Computed values

Q: What does rev-vdW-DF2 give for Mo(PF3)6/N(CH3)2-covered tetragonal MoSi2(112) (Si-terminated, 1.2 N(CH3)2/nm²) (surface cell area 1.65 nm²)?
A: The longest molybdenum-phosphorus bond length in the adsorbate is 2.38 Å and the longest fluorine-phosphorus bond length in the adsorbate is 1.58 Å.